compound, space group, case, functional, remark, result
wurtzite InN, -, Mn_i defect, r²SCAN with HSE06 band edges, an unsure finite-size correction; a lower state may be missing; less sure for a partly filled d or f shell; a charge may not be stable; this method missed its lab check, transition level above valence band (+3/+2) 0.03 eV; transition level below conduction band (+3/+2) 0.65 eV
amorphous oxide of Ga and Zn in the atomic ratio 1:5, -, "O atom (neighbours Ga at 1.83 Å (which has 4 O), Zn at 1.90 Å (4 O), Zn at 2.09 Å (3 O); 2.58 Å from the defect) at an O vacancy with one H 2.1 Å away (charge -1; as H on metal; the missing O was bonded to 1 Ga and 2 Zn; the metals nearest to the vacant site are Ga at 1.4 Å, Zn at 1.7 Å, Zn at 1.7 Å, Zn at 2.9 Å and Ga at 3.2 Å)", r2SCAN, "not checked against measurements; a learned potential made the glass; metals trap two of the electrons, and in HSE06 such forms are almost never as stable as charge +1; without the cell's charged background, about 0.2 eV higher per unit of positive charge; with the core hole its sign may differ", initial-state O 1s binding-energy shift (relative to its element's mean in the defect-free film) -0.54 eV; initial-state O 1s binding-energy shift (relative to the same atom without the defect) -0.54 eV
GaAs, F-43m, "Si_As at the perfect screw dislocation, Burgers vector 1/2⟨110⟩, line along ⟨110⟩, core structure: glide set, reconstructed with a double period, one defect per 16.0 Å of line", HSE06 on r²SCAN geometries, the same calculation in r2SCAN missed its lab check in Si, "binding energy to the dislocation (positive if they attract, charge -1) 0.54 eV"
amorphous InGaZnO4 slab bearing 6.9 OH per square nanometer of surface, -, "loss peak (mostly the symmetric C-H stretch of CH2 bonded to C and N) in the infrared difference spectrum (after less before, reacting groups only, field normal to the surface, 20 cm-1 line width) of the step O-H* + O-SiH2(NEt2)* → (O)2SiH2* + HNEt2 (earlier: SiH2(NEt2)2 binds at O-H and loses NEt2 as HNEt2), 1.2 nm² supercell", r²SCAN+rVV10, "not checked against measurements; one small patch, and a learned potential made the glass; the product may have lower forms", "infrared intensity lost (per cell, as that of one line of the same height) 27 km/mol"
amorphous oxide of In and Ga in the atomic ratio 1:2, -, "O atom (bonded to 1 In and 2 Ga; 3.01 Å from the defect) at an O vacancy (charge 0; the missing O was bonded to 1 In and 2 Ga; nearest metals In at 1.7 Å, Ga at 1.8 Å, Ga at 2.8 Å, Ga at 3.1 Å and In at 3.3 Å)", LAK on r²SCAN geometries, such values missed their lab check; a learned potential made the glass; includes a lasting rearrangement of the glass, quadrupole coupling C_Q of ¹⁷O 5.40 MHz
amorphous oxide with a metal composition of In:Ga:Zn = 1:4:1, -, "In atom (neighbours O at 2.14, 2.14, 2.20, 2.22 and 2.31 Å; nearest metal Zn at 3.06 Å; 2.12 Å from the defect) at an O vacancy with one H 4.3 Å away (charge 0; as H on metal; the missing O was bonded to 3 Ga; the metals nearest to the vacant site are Ga at 1.7 Å, Zn at 2.0 Å, In at 2.1 Å, Ga at 3.1 Å and Zn at 3.4 Å)", LAK on r²SCAN geometries, a learned potential made the glass; this form is never the stable one in HSE06, net s spin on the atom (in its PAW sphere) 0.030 electrons; net p spin on the atom (in its PAW sphere) 0.032 electrons; net d spin on the atom (in its PAW sphere) 0.011 electrons
"AlN (wurtzite), In content 16.7% and La content 16.7% of cation sites", -, "stress-free, Al32In8La8N48 SQS supercell, one configuration", HSE06, -, static permittivity perpendicular to c (at fixed strain) 11.54; static permittivity along c (at fixed strain) 13.40
reaction Ir(MeCp)(chd)* + O* → Ir(cyclo[CH2CHCHCHCHCH])(MeCp)* + OH* on Ir(211) precovered with 7.7 O per nm², -, "1.82 nm² cell, chd: 1,3-cyclohexadiene", optB88-vdW//rev-vdW-DF2, "the same calculation in rev-vdW-DF2 missed its lab check on clean surfaces' barriers; an adsorbate's ring lies on the surface, and has nearly left its metal; an adsorbed state may be short-lived; the barrier may be far too high, as the path may not begin at the reactant's lowest pose", activation barrier from the separately adsorbed reactants 1.64 eV
monoclinic HfO2, P21/c, "nearest-neighbor Ta_Hf–C_O pair, charge -2, spin 1/2, on the O site with 4 Hf at a mean 2.20 Å, about C1 symmetry, nucleus: Ta with 1 C at 2.03 Å and 6 O at 2.08 to 2.28 Å, part of the defect and with the most spin", r²SCAN on HSE06 geometries, "transition-metal guests' couplings missed their lab check; the orbital term is left out, and may be large; the isotropic part lacks core polarization; in a test radical the isotropic part was over 25% off the all-electron value", axial ¹⁸¹Ta hyperfine coupling b (A∥ = a + 2b) -46.0 MHz
Hf, P63/mmc, "under (0001)[1-100] shear, all other stress components relaxed", r2SCAN, -, distance between the Hf-Hf neighbours that the load stretches most (at 0% shear strain) 3.121 Å; distance between the Hf-Hf neighbours that the load stretches most (at 1.4% shear strain) 3.142 Å; distance between the Hf-Hf neighbours that the load stretches most (at 3.5% shear strain) 3.176 Å; distance between the Hf-Hf neighbours that the load stretches most (at 7% shear strain) 3.239 Å; distance between the Hf-Hf neighbours that the load stretches most (at 10.5% shear strain) 3.309 Å; distance between the Hf-Hf neighbours that the load stretches most (at 12.2% shear strain) 3.360 Å
"bare tetragonal SrTiO3(001), SrO-ended", -, "ordered monolayer of the thiol C12H26S (R-SH → RS* + H*, R = dodecyl, H* on a surface anion)", rev-vdW-DF2, "this kind of calculation missed its lab check; at one density or more, protons moved, so the layer isn't quite the equation's product", packing density with the lowest energy per molecule (out of 3.3 and 4.95) 3.30 molecules/nm²
"NH2/H-terminated AlN(10-10) (NH2 on every top Al, H on every top N) with 6.5 NH2 nm⁻² exchanged for Br", -, "removal of one surface atom as AlBr3(g), surface unit cell of 0.93 nm²", RPBE//r²SCAN+rVV10, not checked against measurements; an upper bound, "removal energy (at the easiest site found, with any ligands taken from the surface) 2.14 eV"
t-phase HfO2 (space group P42/nmc) with 3.12 cation% Al and 3.12 cation% P, -, "stress-free, Hf30AlPO64 SQS supercell, one configuration", r²SCAN+rVV10, "the tetragonal cell is distorted, and is tetragonal only on average", mean Bader charge of Al 2.59 e; mean Bader charge of Hf 2.74 e; mean Bader charge of P 3.88 e; mean Bader charge of O -1.38 e
bare W(110), -, "C atom (in C8H10O2Ru; bonded to 3 C and Ru; one of 2 alike) of the adsorbed product of the step Ru(dmbd)(CO)3 → Ru(dmbd)(CO)2* + CO* (dmbd = 2,3-dimethylbutadiene), coverage 0.88 per nm²", RPBE ΔSCF on r²SCAN+rVV10 geometries, "not checked against measurements; the product may have lower forms; a charge-transfer final state, so the main line may lie higher", "core-level C 1s binding-energy shift (relative to C bonded to 3 C and Ru in gaseous Ru(dmbd)(CO)3, after adding the adsorbate-free surface's work function) -1.49 eV"
elementary step Mo(NH3)(PF3)5* → Mo(NH3)(PF3)4* + PF3* on the Mo/N termination of β-Mo2N(001), -, -, r²SCAN+rVV10//rev-vdW-DF2, this method puts whole depositions too far uphill, reaction energy (each species adsorbed separately) -2.08 eV
"NH2/NH-terminated β-Si3N4(0001) (6.0 NH2 nm⁻², 6.0 NH nm⁻²)", -, "band of the N-H stretch of hydrogen-bonded NH2 bonded to Si (the higher in wavenumber of 2 such; one mode per cell) at the reacting site before the step N-Hf(NH2)(NMe2)2* + NH3 → N-Hf(NH2)2(NMe2)* + HNMe2 (earlier: Hf(NMe2)4 binds at N-H and loses NMe2 as HNMe2, then NH3 replaces the grafted group's NMe2 with NH2, releasing HNMe2), 1.5 nm² supercell", r²SCAN+rVV10, such values missed their lab check in r2SCAN+rVV10; rough for a hydrogen-bonded group, anharmonic wavenumber (Morse estimate) 3390 cm-1
(0001)-oriented α-Al2O3 with its surface hydroxylated to 15.3 bridging OH per nm², -, "C atom (in C8H17Cu2N2; bonded to H, N and 2 C; one of 2 alike) of the adsorbed product of the step O-H* + [Cu(iPr-amd)]2 → O-Cu2(iPr-amd)* + HiPr-amd (iPr-amd = N,N'-diisopropylacetamidinato), adsorbed at a surface density of 0.73 × 10¹⁴ per cm²", HSE06 ΔSCF on r²SCAN+rVV10 geometries, not checked against measurements; the product may have lower forms, "core-level C 1s binding-energy shift (relative to C bonded to H, N and 2 C in gaseous [Cu(iPr-amd)]2) -0.46 eV"
"(Li, Hf) co-doped layered hexagonal AlN with 2.08% Li and 4.17% Hf on the cation sites, layers held flat", -, "stress-free, Al45Hf2LiN48 SQS supercell, one configuration", r²SCAN+rVV10, the same calculation in HSE06 missed its lab check, computed band gap (counting any defect levels) 3.6 eV
ferroelectric orthorhombic (Pca2_1) Hf0.5Zr0.5O2(001) sandwiched between RuAl(110) electrodes under short-circuit conditions, -, "8 cation planes thick, ordered alloy, CsCl-type RuAl strained to fit the film, abrupt single-domain model, polarization counted from cubic fluorite, with 1/2 H added for each outermost cation at its top interface", PBEsol on r²SCAN+rVV10 geometries, "not checked against measurements; such voltages were far off in lab checks, mostly with the wrong sign", "built-in voltage (top electron barrier minus bottom, at zero displacement field) 0.05 V"
the gas-phase insertion MoBr4 + SiF2 → Mo(SiBrF2)Br3, -, -, ωB97X-D3(BJ), -, Mo-Br distance (reacting bond in the first reactant) 2.36 Å; Mo-Br Mayer bond order (reacting bond in the first reactant) 1.17; Hirshfeld charge on the Mo in the first reactant 0.49 e
polar orthorhombic (Pca21) Hf0.5Zr0.5O2 with Sr on 3.12% of the cation sites and compensating vacancies on 1.56% of the O sites, -, "(001) film at +1% biaxial strain, one quasi-random Zr16Hf15SrO63 cell, uniform polarization reversal with the polar and spacer layers swapping roles", PBEsol, not checked against measurements, "switching barrier 28.3 meV per formula unit; energy of the reversed state relative to the start, with the dopants left in place 15.9 meV per formula unit; spontaneous polarization (half the charge switched along c) 46.4 μC/cm²"
ligand-exchange pathway from MoOCl4 + Ga(CH3)3 to MoO(CH3)Cl3 + Ga(CH3)2Cl in the gas phase, -, -, transition-state theory with Eckart tunneling on ωB97M-V//ωB97X-D3(BJ), "not checked against measurements; overstated, as the saddle lies below the reactants", "log10 of the reaction probability per collision (100 °C, high-pressure limit) -5.8; log10 of the reaction probability per collision (200 °C, high-pressure limit) -5.8; log10 of the reaction probability per collision (300 °C, high-pressure limit) -5.9; log10 of the reaction probability per collision (400 °C, high-pressure limit) -5.8"
amorphous oxide of Ga and Zn in the atomic ratio 2:1, -, "Ga atom (bonded to 4 O; 3.56 Å from the defect) at an O vacancy with one H 2.6 Å away (charge -1; as H on metal; the missing O was bonded to 3 Ga; the metals nearest to the vacant site are Ga at 1.4 Å, Ga at 1.6 Å, Ga at 2.2 Å, Ga at 3.4 Å and Zn at 3.4 Å)", LAK on r²SCAN geometries, such values missed their lab check; a learned potential made the glass; metals trap two of the electrons, quadrupole coupling C_Q of ⁷¹Ga -9.1 MHz
ScAl, Pm-3m, "vacancy-mediated migration of beryllium, occupying the Sc lattice site, associated with a missing Sc atom", RPBE on r²SCAN geometries, "the same calculation in r2SCAN missed its lab check; the whole cell distorts, so it may depend on the cell's size; may not be converged with the cell's size; an upper bound", activation energy of diffusion at a fixed vacancy concentration 1.27 eV